Calculations on the band of the Si-O stretch of O bonded to Hf and Si (one mode per cell) at the reacting site after the step Hf-O-H* + InMe3 → Hf-O-InMe2* + CH4 (earlier: HfCl4 binds at O-H and loses Cl as HCl, then H2O replaces the grafted group's Cl with OH, releasing HCl (three times)) on α-cristobalite SiO2(101) with 4.9 single silanols per nm² (1.6 nm² cell) with rev-vdW-DF2 (remark: such values missed their lab check in r2SCAN+rVV10; the product may have lower forms) yield a harmonic frequency of 1005 cm-1.